Computed values

crystal, space group, system, method, remark, result
gold(I) iodide, "C2/m, No. 12", "ultrathin sheet, 1 layer", sX-LDA, -, calculated band gap 2.8 eV
lanthanum bromide, -, "(0001) slab, about 11 Å thick, with I for the outermost Br", HSEsol, -, ionization potential 6.7 eV
PdZn₃(1 1 1) surface, "Pm3̄m, No. 221", 6.6 Å film, LDA, -, work function 5.0 eV
wolframite-type scandium tantalate, -, "Y_Sc center, 1 in 4", HSE06, doubtful: it includes the strain energy of another functional's geometry, substitution energy -0.1 eV
ordered Ga₀.₈Al₀.₂P, "R3m, No. 160", -, PBEsol, -, volume 20 Å³ per atom
TlCuS, "P4/nmm, No. 129", -, GW (G0W0 from PBEsol), -, calculated smallest direct gap 1.070 eV
Ca2Rh4AlSi3, C222, "In substituting for Si (4-fold site), 1 in 9", MS-PBEl, doubtful: it includes the strain energy of another functional's geometry, substitution energy 0.6 eV
ordered PbSe₀.₂₅Te₀.₅S₀.₂₅, "Cmmm, No. 65", -, SevenNet-0 (machine-learned potential), -, shear modulus (Hill average) 19.25 GPa; Young's modulus (Hill average) 49.17 GPa; highest zone-centre vibration of the computed cell 180.6 cm⁻¹; Poisson's ratio (Hill average) 0.277; longitudinal speed of sound in a polycrystal 2.858 km/s; transverse speed of sound in a polycrystal 1.586 km/s
antiperovskite MgCo₃C, "Pm3̄m, No. 221", -, MGGAC, -, density of states within about 0.4 eV of the Fermi level 0.648 states/eV per atom; spin polarisation near the Fermi level -56.77 %; largest spin moment on one atom 1.590 μB
α-lead dioxide(0 1 0) surface, "Pbcn, No. 60", 5.9 Å film, MACE-MPA-0 (machine-learned potential), -, surface energy 0.8 J/m²
ordered Cs₂SnBr₀.₅Cl₁.₅I₂, "C2/m, No. 12", -, r²SCAN, -, formation energy -1.6 eV per atom
AgInHfS₃(1 1 0) surface, "Cmcm, No. 63", 3.5 Å film, PBEsol, -, work function 4.5 eV